| crystal | space group | functional | cell volume per atom [Å³/atom] |
|---|---|---|---|
| ordered ZrSn0.5Si0.5O4 | I-4m2 | PBE | 12.4 |
| HgPb3SeTe3 | Amm2 | PBE | 34.3 |
| NiRu | P4/mmm | PET-OMat-S (machine-learned potential) | 12.3 |
| FeCu3 | P4/mmm | SevenNet-l3i5 (machine-learned potential) | 12.0 |